First-principles data

At the RPBE//r2SCAN+rVV10 level, the reaction NiCl2(NMe3)* + NMe3(g) → NiCl2(NMe3)2* at a top Ni atom (originally bonded to 5 O) on unpassivated NiO(100) surface (1.38 nm² cell) (remark: not checked against measurements) shows an energy change on ligand uptake of 0.40 eV. According to transition-state theory on HSE06-D3(BJ)//r2SCAN+rVV10, the reaction O-H* + Ru(acac)3 → O-Ru(acac)2* + Hacac (Ru(acac)3 = tris(acetylacetonato)ruthenium) at a full inhibitor layer of bis(dimethylamino)dimethylsilane (bound by SiMe2(NMe2)2 + H* → SiC4H12N* + C2H7N; 2.1 per nm²), less one molecule per cell, on amorphous SiO₂ with 4.1 OH/nm² (1.45 nm² cell, gas at 10 Pa) (remark: not checked against measurements; one patch of a glass that a learned potential made; the reference layer relaxed to a lower form; the slab has a lower form; with estimated vibrations) has a log10 of the net rate per site in s⁻¹ at 150 °C, ignoring competing reactions of -6.2, a log10 of the net rate per site in s⁻¹ at 250 °C, ignoring competing reactions of -5.6 and a log10 of the net rate per site in s⁻¹ at 350 °C, ignoring competing reactions of -5.4. At the HSE06 on r2SCAN geometries level, substitutional Sn on the Si site at the interstitial-type Frank partial dislocation in Si (elemental silicon) (Fd3̄m) (Burgers vector 1/3⟨111⟩, line along ⟨110⟩, fault plane (111), core structure: 5/7 ring, with every atom fourfold, one defect per 15.4 Å of line) (remark: the same calculation in r2SCAN missed its lab check) shows a defect–dislocation binding energy for q = 0, positive for attraction of 0.69 eV. At the a collision-limit estimate on PBE0-D3(BJ) level, the gas-phase reaction Co(thd)3 → Co(thd)2 + thd (thd: 2,2,6,6-tetramethyl-3,5-heptanedionato) (remark: not checked against measurements; the functionals disagree widely) shows a log10(k∞,max/s⁻¹) at 200 °C of 2.5, a log10(k∞,max/s⁻¹) at 300 °C of 6.2 and a log10(k∞,max/s⁻¹) at 400 °C of 8.8. At the transition-state theory on r2SCAN+rVV10 level, the ligand transfer F* + SiCl2(CH3)2 → Cl* + SiFCl(CH3)2, which hands Cl to the added Al atom (originally bonded to 5 F) on α-AlF₃(011̄2) with one extra AlF₃ formula unit (1.92 nm² cell) (remark: this method missed its lab check on barriers; the barrier may be largely the molecule's release from another site) shows a lg(r/s⁻¹) per free surface site at 150 °C, starting from the gas at a pressure of 1 Torr of -8.7, a lg(r/s⁻¹) per free surface site at 250 °C, starting from the gas at a pressure of 1 Torr of -7.0, a lg(r/s⁻¹) per free surface site at 350 °C, starting from the gas at a pressure of 1 Torr of -5.7, a log10 of the surface reaction rate constant in s⁻¹ at 150 °C, from the adsorbed state of -6.9, a log10 of the surface reaction rate constant in s⁻¹ at 250 °C, from the adsorbed state of -3.2 and a log10 of the surface reaction rate constant in s⁻¹ at 350 °C, from the adsorbed state of -0.6. At the r2SCAN+rVV10 level, an S atom (bonded to H and C, and to Ti of the surface) of intact adsorbed HexSH on bare, unpassivated (100) TiN (coverage 0.86 per nm²) shows a bond distance R(S–H) of 1.35 Å, a bond distance R(S–C) of 1.83 Å, an adsorbate–substrate bond distance d(S–Ti) of 2.69 Å and a vertical distance above the highest heavy atom of the adsorbate-free surface of 2.6 Å. At the ωB97M-V/SMD//B3LYP-D4 level, the cleavage of the Si–Ge bond by HF in water for the Si(GeH₃)(OH)₂-GeH₃ cluster model of SiGe (3 further explicit waters, etchant at 1 mol/L, associative path) (remark: this method missed its lab check; ωB97M-V's barriers for Ge and SiGe are far above those from measured etch rates) shows a gas-phase electronic contribution to the activation free energy at 25 °C of 23.4 kJ/mol, an implicit solvation contribution to the free energy barrier at 25 °C of -26.1 kJ/mol, a zero-point correction to the Gibbs free energy barrier at 25 °C of 2.6 kJ/mol, a thermal enthalpy component of the free energy barrier at 25 °C of -1.7 kJ/mol and a ΔG‡ − ΔH‡ at 25 °C (entropic term, −TΔS‡) of 55.4 kJ/mol. According to DFT-r2SCAN, an extra Ru atom in borosilicate glass with four B to 15 Si (Fermi level at mid-gap) (remark: not checked against measurements; the glass is a bond-switching model) has a most stable charge state of 1 e. At the r2SCAN + T-matrix and Boltzmann transport level, H substituting for P in zincblende indium monophosphide (F4̄3m) (charge +2, H relaxed off the site, no free-carrier scattering, 1e20 defects/cm³) (remark: this method missed its lab check on dopants that give free carriers) shows a phonon thermal conductivity at 300 K with the defect's mass mismatch but unchanged force constants of 56.7 W/m·K. According to RPBE, Ti substituting for Co in fluorite-type cobalt disilicide (Fm3̄m) (remark: not checked against measurements) has a relaxation volume ΔV_rel of 11.1 Å3, a lowest (most negative or least positive) strain derivative of the formation energy among defect orientations, (001) biaxial tension of -328 meV/%, a (dE_f/dε_∥)_max over orientations, (001) biaxial strain, tension positive of 30 meV/%, a dE_f/dε for uniaxial stress ∥ [100] (ε > 0 in tension, min. over orientations) of -101 meV/% and a maximum ∂E_form/∂ε over orientations, uniaxial tension along [100] with lateral relaxation of 119 meV/%. According to HISS, Li substituting for Zn in InGaZnO₄ (indium gallium zinc oxide) (P2/m) (with its cations ordered, net spin 1 μB at charge 0 and 0 μB at charge -1) (remark: such values missed their lab check) has an energy of the effective phonon mode at charge 0, 1D configuration coordinate for the 0/-1 transition of 27 meV, a relaxation energy in charge state -1, from the equilibrium geometry of charge state 0 of 1.56 eV, a Huang–Rhys factor in charge state -1, starting from the geometry of charge state 0 of 46, an energy of the effective phonon mode at charge -1, 1D configuration coordinate for the 0/-1 transition of 31 meV and an emission FWHM at 0 K for electron capture in charge state 0 of 0.48 eV. According to r2SCAN+rVV10, SiMe3(OEt) adsorbed on hydroxylated monoclinic ZrO2(-111), with 4.5 bridging OH per nm² (coverage 0.75 per nm², intact) (remark: not checked against measurements; a bond of the surface opens) has a ΔE_ads (negative means binding) of -1.07 eV. At the a collision-limit estimate on PBE0-D3(BJ) level, the gas-phase reaction OsO → Os + O (remark: not checked against measurements; spin-orbit coupling is treated only roughly; a ground state's spin is unsure) shows a log10(k∞,max/s⁻¹) at 200 °C of -38.9, a log10(k∞,max/s⁻¹) at 300 °C of -29.4 and a log10(k∞,max/s⁻¹) at 400 °C of -22.6. At the LAK on r2SCAN geometries level, a Zn atom (bonded to 4 O; 3.62 Å from the defect) at an O vacancy holding two H (charge 0; as two H on metals; the missing O was bonded to 1 In and 2 Zn; nearest metals Zn at 2.2 Å, In at 2.2 Å, Zn at 2.4 Å, In at 2.9 Å and Zn at 3.2 Å) in amorphous In-Ga-Zn oxide (In:Ga:Zn = 2:1:3) (remark: such values missed their lab check; a learned potential made the glass) shows a C_Q(⁶⁷Zn) of 20.6 MHz. At the DFT-r2SCAN level, Os substituting for Al in alpha-aluminum(III) oxide (R3̄c) (net spin 2 μB at charge +1 and 1 μB at charge 0) (remark: from an extrapolated curve; such barriers missed their lab check, and real ones can be far lower) shows a height of the crossing point above the initial-state minimum in the configuration coordinate diagram, hole capture at q = 0 of 0.89 eV. According to r2SCAN+rVV10 on rescaled PBEsol geometries, the (5 5 1̄) free surface of NiAl (nickel monoaluminide) (Pm3̄m) (unreconstructed, vicinal to (110), lowest-energy edge termination in PBEsol at midway chemical potentials, whose least coordinated atom is Al with 7 neighbours, with 0.5 more Al atoms per period than the crystal and its terraces would have) (remark: not checked against measurements) has an E_surf (chemical potentials midway between the pure elements' limits) of 2.13 J/m2. According to LC-ωPBE-D3(BJ)/SMD//B3LYP-D4, the aqueous cleavage of the In-N bond of In(OH)2(H2O)-NHIn(OH)2(H2O) (a cluster model of InN) by H2O2 (keeping its O-O bond) (3 further explicit waters, etchant at 1 mol/L, a path on which the metal first binds the new group) (remark: this method missed its lab check; includes the metal's uptake of water; the metal may hold too few waters; forms with a further bridge, which can be much lower, were left out) has a ΔG(separated reactants → reactant complex) at 25 °C of -27.2 kJ/mol, a G(TS1) − G(separated reactants) for In–O bond formation with H transfer at 25 °C of 2.3 kJ/mol, a relative free energy of the pre-cleavage intermediate carrying a new non-aqua ligand on the metal (25 °C, sum of isolated reactants set to zero) of -23.9 kJ/mol, a Gibbs energy of the In–N cleavage transition state (TS2) at 25 °C measured from the reactants at infinite separation of 43.6 kJ/mol and a product-complex free energy at 25 °C, referenced to the free reactants of -17.4 kJ/mol. According to transition-state theory on RPBE//r2SCAN+rVV10, the etch step *WBr2 + *Br → WBr3(g) (the W is an adatom, and takes Br from the terrace) on W(110) at a terrace loading of 0.9 Br/nm² (1.13 nm² cell) (remark: not checked against measurements; the products lie above the transition state) has a log10 k for crossing the barrier at 25 °C (k in s⁻¹) of -8.6, a log10 k for crossing the barrier at 250 °C (k in s⁻¹) of 0.5 and a log10 k for crossing the barrier at 600 °C (k in s⁻¹) of 5.3. At the r2SCAN with semicore states level, a Ga atom (bonded to 5 O at 1.86 to 2.11 Å) in amorphous gallium-zinc oxide (1:1 Ga:Zn) (defect-free, quenched sample 2) (remark: such values missed their lab check; a learned potential made the glass) shows a ⁷¹Ga C_Q of -16.4 MHz. At the r2SCAN with spin–orbit coupling + Boltzmann transport with a constant relaxation time level, SnCuLa (P6₃/mmc) (r2SCAN structure) (remark: the same calculation in r2SCAN missed its lab check on Hall coefficients for a constant mean free path; the mean Hall coefficient's sign depends on the scattering that is assumed; so anisotropic that a polycrystal's value can lie far from the mean) shows an ordinary Hall effect (OHE) coefficient in a weak a-axis magnetic field at 295 K (negative for electrons) of 25.7 ×10⁻¹⁰ m³/C, an ordinary weak-field Hall coefficient at 295 K with the field along the c axis (negative for electron-like carriers) of 26.4 ×10⁻¹⁰ m³/C and a low-field ordinary Hall constant at 295 K, averaged over field directions (positive if hole-like) of 25.9 ×10⁻¹⁰ m³/C. At the harmonic transition-state theory on rev-vdW-DF2 level, SiHCl₂* decomposition to SiCl₂* + H* on the Si termination of C49-TiSi₂(021) in the a < c < b cell setting (remark: this method missed its lab check on barriers) shows a log10 k_fwd (s⁻¹) at 200 °C of 8.7, a log10 k_fwd (s⁻¹) at 300 °C of 9.5, a log10 k_fwd (s⁻¹) at 400 °C of 10.1 and a log₁₀(k_−1/s⁻¹), reverse step, per site with θ = 1 for each reacting adsorbate, T = 300 °C of 7.2. According to ωB97X-D3(BJ), gaseous Zr(NMe2)2(OH)2 (name: bis(dimethylamido)dihydroxozirconium) has an oxygen–zirconium–oxygen angle of 113 °. At the ωB97M-V/SMD//B3LYP-D4 level, the cleavage of the Si–O bond by H₃PO₄ in water for the Si(OSiH₃)₃-OH cluster model of SiO₂ (3 further explicit waters, etchant at 1 mol/L, associative path) (remark: this method missed its lab check) shows a ΔG(separated reactants → reactant complex) at 25 °C of 22.8 kJ/mol, an activation free energy from the separated reactants to the first transition state (Si–O bond formation) at 25 °C of 56.5 kJ/mol, a free energy of intermediate 1 (adduct) at 25 °C with respect to the separated reactants of 52.5 kJ/mol, a ΔG‡(TS2, H transfer) measured from the separated reactants at 25 °C of 69.3 kJ/mol, a Gibbs free energy of the second intermediate (adduct) relative to the separated reactants at 25 °C of 57.9 kJ/mol and a Gibbs energy ΔG of the Si–O bond-breaking transition state TS3 at 25 °C referenced to infinitely separated reactants of 60.5 kJ/mol. At the LAK on r2SCAN geometries level, an O atom (bonded to 3 In; 3.48 Å from the defect) at an O vacancy holding one H (charge +1; as H on metal; the missing O was bonded to 3 In; nearest metals In at 2.1 Å, In at 2.3 Å, In at 3.1 Å, In at 3.7 Å and In at 3.9 Å) in amorphous form of In₂O₃ (remark: such values missed their lab check; a learned potential made the glass; includes a lasting rearrangement of the glass) shows a nuclear quadrupole coupling constant C_Q of ¹⁷O of -4.66 MHz. At the r2SCAN+rVV10 level, the reaction [C4H10O3P]* + Ru(dmbd)(CO)3 → [C4H10O3P]Ru(dmbd)(CO)2* + CO (Ru(dmbd)(CO)3 = tricarbonyl(2,3-dimethylbutadiene)ruthenium) at a full inhibitor layer of butylphosphonic acid (bound by BuPO3H2 → PC4H10O3* + ½ H2; 5.4 per nm²), less one molecule per cell, on clean copper (111) surface (1.48 nm² cell) (remark: not checked against measurements; from a constrained structure, not a true saddle; the reference layer relaxed to a lower form) shows an ETS − E(separated reactants) of 2.97 eV and a surface reaction barrier starting from the adsorbed state of 3.47 eV. At the rev-vdW-DF2//r2SCAN+rVV10 level, the reaction HfCp(NMe2)3 → C11H22HfN3* + H* (by C-H scission; HfCp(NMe2)3 = (cyclopentadienyl)tris(dimethylamido)hafnium) at a full inhibitor layer of ethanol (bound by EtOH → C2H5O* + ½ H2; 5.7 per nm²) on clean ruthenium (0001) surface (1.57 nm² cell) (remark: not checked against measurements; a product has no bond to the surface, and might desorb; the inhibitors move aside, over an unknown barrier) shows a reaction energy to the adsorbed products, relative to the separated reactants of 1.06 eV. According to rev-vdW-DF2//r2SCAN+rVV10, the reaction MoOF4 → MoOF3* + F* at a full inhibitor layer of acetylacetone (enol) (bound by Hacac + NH2* → C5H7O2* + NH3; 3.4 per nm²), less one molecule per cell, on amorphous Si₃N₄ surface with 4.3 NH₂ nm⁻² and 4.3 NH nm⁻² (1.16 nm² cell) (remark: not checked against measurements; its edge-sharing tetrahedra may be unusually reactive; one patch of a glass that a learned potential made; other bonds change too; the slab has a lower form) has a reaction energy to the adsorbed products, relative to the separated reactants of -1.10 eV. According to CCSD(T)//ωB97X-D3(BJ), gaseous W(CO)(NH3) (name: ammine(carbonyl)tungsten) (remark: not checked against measurements) has a vertical ionization energy of 5.81 eV, an adiabatic ionization energy of 5.77 eV, an E(neutral) − E(anion) with both at the neutral equilibrium geometry of 0.54 eV, an adiabatic electron affinity Eea of 0.75 eV and a vertical detachment energy of the anion of 0.88 eV. According to r2SCAN-D4/SMD//B3LYP-D4, the aqueous reaction HF + H2F2O2Si2 (SMILES F[Si]1(F)O[SiH2]O1) → SiF3(OSiH2OH) (undissociated molecules at 1 mol/L in pure water, no explicit solvent) (remark: checked against only a few measurements; the continuum hydrates HF too weakly) has a ΔG_rxn at 25 °C of -133.8 kJ/mol. At the r2SCAN+rVV10 level, P21/c monoclinic Hf₀.₅Zr₀.₅O₂ with cation-site Sc (6.25%) and anion-site F (3.12%) (stress-free, one quasi-random Hf15Zr15Sc2O62F2 cell) shows a monoclinic angle of 99.3 ° and a volume per cation of 34.65 Å3. At the DFT-r2SCAN level, Ti interstitial in a-TaC (relaxed from the largest voids, mean over sites) (remark: this method missed its lab check; a learned potential made the glass; the glass settled further at some sites; other atoms move most in some hops; single hops understate the barrier to diffusion) shows an activation energy of the lowest-barrier elementary jump of 2.29 eV and a saddle-point solution energy of the lowest-barrier hop vs. bulk Ti of 0.14 eV. According to r2SCAN+rVV10, the etch step *NbO + *F → NbOF(g) (the Nb is an adatom, and takes F from the terrace) on Nb(110) with 7.3 F per nm² on its terrace (1.23 nm² cell) (remark: the open-shell product is less sure) has a ZPE correction to ΔEr to the separated products of -0.04 eV.